{"compound": "rhombohedral Ba8SbAs3Br4", "space_group": "R-3m, no. 166", "system": "121Sb Mössbauer spectrum", "method": "r2SCAN+rVV10", "isomer shift against InSb (Sb) [mm/s]": 1.17, "quadrupole coupling (Sb) [mm/s]": -2.28, "field gradient Vzz (Sb) [×10²¹ V/m²]": 5.20, "field gradient's asymmetry (Sb)": 0.00}
{"compound": "orthorhombic palladium antimonide Pd5Sb", "space_group": "Cmmm, no. 65", "system": "121Sb Mössbauer spectrum", "method": "r2SCAN meta-GGA", "isomer shift against InSb (Sb) [mm/s]": 1.19, "quadrupole coupling (Sb) [mm/s]": 1.71, "field gradient Vzz (Sb) [×10²¹ V/m²]": -3.90, "field gradient's asymmetry (Sb)": 0.91}
{"compound": "tetragonal NiBa2SbN", "space_group": "P4/mmm, no. 123", "system": "121Sb Mössbauer spectrum", "method": "r2SCAN+rVV10", "isomer shift against InSb (Sb) [mm/s]": 0.15, "quadrupole coupling (Sb) [mm/s]": -17.10, "field gradient Vzz (Sb) [×10²¹ V/m²]": 39.0, "field gradient's asymmetry (Sb)": 0.00}
{"compound": "tetragonal yttrium tin antimonide Y8Sn5Sb", "space_group": "I-4, no. 82", "system": "121Sb Mössbauer spectrum", "method": "r2SCAN meta-GGA", "isomer shift against InSb (Sb) [mm/s]": 1.47, "quadrupole coupling (Sb) [mm/s]": -4.16, "field gradient Vzz (Sb) [×10²¹ V/m²]": 9.48, "field gradient's asymmetry (Sb)": 0.00}
{"compound": "Ta4Sb", "space_group": "I4/m", "system": "121Sb Mössbauer spectrum", "method": "r2SCAN meta-GGA", "isomer shift against InSb (Sb) [mm/s]": 2.72, "quadrupole coupling (Sb) [mm/s]": 2.30, "field gradient Vzz (Sb) [×10²¹ V/m²]": -5.25, "field gradient's asymmetry (Sb)": 0.00}
{"compound": "monoclinic KSbP2S6", "space_group": "P21, no. 4", "system": "121Sb Mössbauer spectrum", "method": "r2SCAN meta-GGA", "isomer shift against InSb (Sb) [mm/s]": -6.55, "quadrupole coupling (Sb) [mm/s]": 7.16, "field gradient Vzz (Sb) [×10²¹ V/m²]": -16.3, "field gradient's asymmetry (Sb)": 0.12}
{"compound": "RbNa2SbBr6", "space_group": "R3", "system": "121Sb Mössbauer spectrum", "method": "r2SCAN+rVV10", "isomer shift against InSb (Sb) [mm/s]": -9.59, "quadrupole coupling (Sb) [mm/s]": 0.88, "field gradient Vzz (Sb) [×10²¹ V/m²]": -2.00, "field gradient's asymmetry (Sb)": 0.00}
{"compound": "half-Heusler RuVSb", "space_group": "F-43m, no. 216", "system": "121Sb Mössbauer spectrum", "method": "r2SCAN meta-GGA", "isomer shift against InSb (Sb) [mm/s]": 2.80, "quadrupole coupling (Sb) [mm/s]": 0.00}
{"compound": "orthorhombic SbSe2", "space_group": "Cmcm, no. 63", "system": "121Sb Mössbauer spectrum", "method": "r2SCAN+rVV10", "isomer shift against InSb (Sb) [mm/s]": -6.30, "quadrupole coupling (Sb) [mm/s]": 1.31, "field gradient Vzz (Sb) [×10²¹ V/m²]": -2.99, "field gradient's asymmetry (Sb)": 0.85}
{"compound": "monoclinic barium bismuth antimonide Ba5Bi5Sb2", "space_group": "C2/m, no. 12", "system": "121Sb Mössbauer spectrum", "method": "r2SCAN+rVV10", "isomer shift against InSb (Sb) [mm/s]": -1.85, "quadrupole coupling (Sb) [mm/s]": 18.39, "field gradient Vzz (Sb) [×10²¹ V/m²]": -41.9, "field gradient's asymmetry (Sb)": 0.54}
{"compound": "MgV4Sb2(PO4)6", "space_group": "C2", "system": "121Sb Mössbauer spectrum", "method": "r2SCAN meta-GGA", "isomer shift against InSb (Sb) [mm/s]": -10.08, "quadrupole coupling (Sb) [mm/s]": 5.46, "field gradient Vzz (Sb) [×10²¹ V/m²]": -12.4, "field gradient's asymmetry (Sb)": 0.17}
{"compound": "double half-Heusler NiFeTi2Sb2", "system": "121Sb Mössbauer spectrum", "method": "r2SCAN meta-GGA", "isomer shift against InSb (Sb) [mm/s]": 2.95, "quadrupole coupling (Sb) [mm/s]": 1.79, "field gradient Vzz (Sb) [×10²¹ V/m²]": -4.08, "field gradient's asymmetry (Sb)": 0.90}
{"compound": "tetragonal PdRb4SbCl12", "space_group": "P4/mmm, no. 123", "system": "121Sb Mössbauer spectrum", "method": "r2SCAN+rVV10", "isomer shift against InSb (Sb) [mm/s]": -2.89, "quadrupole coupling (Sb) [mm/s]": -0.48, "field gradient Vzz (Sb) [×10²¹ V/m²]": 1.08, "field gradient's asymmetry (Sb)": 0.00}
{"compound": "Hf10Ga3Sb3", "space_group": "P-62m", "system": "121Sb Mössbauer spectrum", "method": "r2SCAN meta-GGA", "isomer shift against InSb (Sb) [mm/s]": 2.47, "quadrupole coupling (Sb) [mm/s]": 4.28, "field gradient Vzz (Sb) [×10²¹ V/m²]": -9.77, "field gradient's asymmetry (Sb)": 0.95}
{"compound": "ZnSbBO5", "space_group": "C2/c", "system": "121Sb Mössbauer spectrum", "method": "r2SCAN meta-GGA", "isomer shift against InSb (Sb) [mm/s]": 8.73, "quadrupole coupling (Sb) [mm/s]": 2.54, "field gradient Vzz (Sb) [×10²¹ V/m²]": -5.79, "field gradient's asymmetry (Sb)": 0.88}
{"compound": "trigonal PtGdSbO6", "space_group": "P312, no. 149", "system": "121Sb Mössbauer spectrum", "method": "r2SCAN meta-GGA", "isomer shift against InSb (Sb) [mm/s]": 6.95, "quadrupole coupling (Sb) [mm/s]": -2.71, "field gradient Vzz (Sb) [×10²¹ V/m²]": 6.18, "field gradient's asymmetry (Sb)": 0.00}
{"compound": "tetragonal gold zinc antimonide Au3ZnSb2", "space_group": "I4/mmm, no. 139", "system": "121Sb Mössbauer spectrum", "method": "r2SCAN meta-GGA", "isomer shift against InSb (Sb) [mm/s]": -1.57, "quadrupole coupling (Sb) [mm/s]": 1.69, "field gradient Vzz (Sb) [×10²¹ V/m²]": -3.86, "field gradient's asymmetry (Sb)": 0.00}
{"compound": "orthorhombic Pd6La2SbP", "space_group": "Pmmn, no. 59", "system": "121Sb Mössbauer spectrum", "method": "r2SCAN meta-GGA", "isomer shift against InSb (Sb) [mm/s]": 2.49, "quadrupole coupling (Sb) [mm/s]": 2.77, "field gradient Vzz (Sb) [×10²¹ V/m²]": 6.32, "field gradient's asymmetry (Sb)": 0.98}
{"compound": "monoclinic cobalt tin antimonide Co3Sn5Sb", "space_group": "P2/m, no. 10", "system": "121Sb Mössbauer spectrum", "method": "r2SCAN meta-GGA", "isomer shift against InSb (Sb) [mm/s]": -0.47, "quadrupole coupling (Sb) [mm/s]": -15.70, "field gradient Vzz (Sb) [×10²¹ V/m²]": 35.8, "field gradient's asymmetry (Sb)": 0.78}
{"compound": "monoclinic strontium platinum antimonide SrPt2Sb2", "space_group": "C2/m, no. 12", "system": "121Sb Mössbauer spectrum", "method": "r2SCAN meta-GGA", "isomer shift against InSb (Sb) [mm/s]": 0.33, "quadrupole coupling (Sb) [mm/s]": -7.67, "field gradient Vzz (Sb) [×10²¹ V/m²]": 17.5, "field gradient's asymmetry (Sb)": 0.21}
{"compound": "tetragonal hafnium platinum antimonide HfPt5Sb", "space_group": "P4/mmm, no. 123", "system": "121Sb Mössbauer spectrum", "method": "r2SCAN meta-GGA", "isomer shift against InSb (Sb) [mm/s]": 1.88, "quadrupole coupling (Sb) [mm/s]": 0.37, "field gradient Vzz (Sb) [×10²¹ V/m²]": -0.85, "field gradient's asymmetry (Sb)": 0.00}
{"compound": "monoclinic Pd8Sb2Se", "space_group": "C2/m, no. 12", "system": "121Sb Mössbauer spectrum", "method": "r2SCAN meta-GGA", "isomer shift against InSb (Sb) [mm/s]": 1.81, "quadrupole coupling (Sb) [mm/s]": -1.54, "field gradient Vzz (Sb) [×10²¹ V/m²]": 3.50, "field gradient's asymmetry (Sb)": 0.33}
{"compound": "tetragonal gold indium antimonide Au6InSb", "space_group": "P4/mmm, no. 123", "system": "121Sb Mössbauer spectrum", "method": "r2SCAN meta-GGA", "isomer shift against InSb (Sb) [mm/s]": -3.44, "quadrupole coupling (Sb) [mm/s]": -1.84, "field gradient Vzz (Sb) [×10²¹ V/m²]": 4.20, "field gradient's asymmetry (Sb)": 0.00}
{"compound": "monoclinic nickel copper antimonide Ni6Cu5Sb", "space_group": "P2/m, no. 10", "system": "121Sb Mössbauer spectrum", "method": "r2SCAN meta-GGA", "isomer shift against InSb (Sb) [mm/s]": 3.06, "quadrupole coupling (Sb) [mm/s]": 2.35, "field gradient Vzz (Sb) [×10²¹ V/m²]": -5.37, "field gradient's asymmetry (Sb)": 0.15}
{"compound": "orthorhombic potassium sodium gallium antimonide K2NaGaSb2", "space_group": "Ibam, no. 72", "system": "121Sb Mössbauer spectrum", "method": "r2SCAN+rVV10", "isomer shift against InSb (Sb) [mm/s]": 0.66, "quadrupole coupling (Sb) [mm/s]": 10.34, "field gradient Vzz (Sb) [×10²¹ V/m²]": -23.6, "field gradient's asymmetry (Sb)": 0.28}
{"compound": "SnSbO2Br", "space_group": "Cmcm", "system": "121Sb Mössbauer spectrum", "method": "r2SCAN meta-GGA", "isomer shift against InSb (Sb) [mm/s]": -5.76, "quadrupole coupling (Sb) [mm/s]": 10.58, "field gradient Vzz (Sb) [×10²¹ V/m²]": -24.1, "field gradient's asymmetry (Sb)": 0.14}
{"compound": "hexagonal SnSc4C2Sb", "space_group": "P-6m2, no. 187", "system": "121Sb Mössbauer spectrum", "method": "r2SCAN meta-GGA", "isomer shift against InSb (Sb) [mm/s]": -0.66, "quadrupole coupling (Sb) [mm/s]": 15.31, "field gradient Vzz (Sb) [×10²¹ V/m²]": -34.9, "field gradient's asymmetry (Sb)": 0.00}
{"compound": "tetragonal palladium indium antimonide Pd5In2Sb", "space_group": "I4/mmm, no. 139", "system": "121Sb Mössbauer spectrum", "method": "r2SCAN meta-GGA", "isomer shift against InSb (Sb) [mm/s]": 0.14, "quadrupole coupling (Sb) [mm/s]": -2.50, "field gradient Vzz (Sb) [×10²¹ V/m²]": 5.71, "field gradient's asymmetry (Sb)": 0.00}
{"compound": "Sm4GaSbS9", "space_group": "Aea2", "system": "121Sb Mössbauer spectrum", "method": "r2SCAN meta-GGA", "isomer shift against InSb (Sb) [mm/s]": -4.50, "quadrupole coupling (Sb) [mm/s]": 11.35, "field gradient Vzz (Sb) [×10²¹ V/m²]": -25.9, "field gradient's asymmetry (Sb)": 0.67}
{"compound": "rhombohedral strontium zirconium antimonide SrZrSb2", "space_group": "R-3m, no. 166", "system": "121Sb Mössbauer spectrum", "method": "r2SCAN+rVV10", "isomer shift against InSb (Sb) [mm/s]": 1.12, "quadrupole coupling (Sb) [mm/s]": 1.48, "field gradient Vzz (Sb) [×10²¹ V/m²]": -3.38, "field gradient's asymmetry (Sb)": 0.00}
{"compound": "triclinic SbI2F6", "space_group": "P-1, no. 2", "system": "121Sb Mössbauer spectrum", "method": "r2SCAN+rVV10", "isomer shift against InSb (Sb) [mm/s]": 9.88, "quadrupole coupling (Sb) [mm/s]": -1.02, "field gradient Vzz (Sb) [×10²¹ V/m²]": 2.33, "field gradient's asymmetry (Sb)": 0.68}
{"compound": "Cd2SbP2I", "space_group": "C2/c", "system": "121Sb Mössbauer spectrum", "method": "r2SCAN+rVV10", "isomer shift against InSb (Sb) [mm/s]": -0.30, "quadrupole coupling (Sb) [mm/s]": 13.90, "field gradient Vzz (Sb) [×10²¹ V/m²]": -31.7, "field gradient's asymmetry (Sb)": 0.67}